When WAlO4(0 0 1) [No. 14] (10.0 Å thick layer) is calculated with r2SCAN, the mean nearest-neighbor separation is 1.855 angstrom, the slab thickness d between the centres of the outermost atoms is 8.994 angstrom and the separation of the closest pair of atoms is 1.792 angstrom.
When a (10-10) film of Ti6NiAs2 (slab thickness of about 12 Å, indexed in the ordered cell, Ti atoms nearest the surface replaced with Nb) is calculated with PBEsol, the mean nearest-neighbor separation is 2.526 angstrom, the separation of the outermost nuclei along the surface normal is 10.29 angstrom and the distance from a substituted site to the nearest host atom in the film is 2.612 angstrom.
We ran r2SCAN+rVV10 on a sheet of PbAt2 [R-3m] (1 layer) and found that its mean nearest-neighbor separation is 3.317 angstrom, its separation of the outermost nuclei along the surface normal is 3.952 angstrom and its lattice constant a is 4.614 angstrom.
When FeCoPt2(1 0 0) [No. 139] (5.7 Å thick layer) is calculated with PBEsol, the mean nearest-neighbor separation is 2.605 angstrom, the slab thickness d between the centres of the outermost atoms is 3.724 angstrom and the separation of the closest pair of atoms is 2.596 angstrom.
When Fr2Pd3Te4(1 1 0) [No. 69] (8.9 Å thick layer) is calculated with r2SCAN, the mean nearest-neighbor separation is 2.887 angstrom, the slab thickness d between the centres of the outermost atoms is 8.616 angstrom and the separation of the closest pair of atoms is 2.514 angstrom.
When TiTaZnC(11-20) [No. 160] (9.2 Å thick layer) is calculated with r2SCAN, the mean nearest-neighbor separation is 2.175 angstrom, the slab thickness d between the centres of the outermost atoms is 7.747 angstrom and the separation of the closest pair of atoms is 2.009 angstrom.
When YCuO3(1 0 0) [No. 62] (9.3 Å thick layer) is calculated with HSE06, the mean nearest-neighbor separation is 1.901 angstrom, the slab thickness d between the centres of the outermost atoms is 7.960 angstrom and the separation of the closest pair of atoms is 1.796 angstrom.
We ran r2SCAN on V5S4(1 0 1) [No. 87] (11.8 Å thick layer) and found that its mean nearest-neighbor separation is 2.317 angstrom, its slab thickness d between the centres of the outermost atoms is 10.66 angstrom and its separation of the closest pair of atoms is 2.207 angstrom.